Simulation summary

Crystal & Symmetry & Method & Minimum pitch between two waveguides at 633 nm [nm] \\
\hline
Ca2MgWO6 & P21/c & MPB, on r²SCAN with the gap of HSE06 & 1047 \\